1. trigonal Sn2GeSe3 (space group P3m1, trigonal), +1.6% equibiaxial strain in (11-20): MACE-MPA-0 (machine-learned potential) lowest optical phonon frequency at Γ (imaginary shown as negative) 32.58 cm⁻¹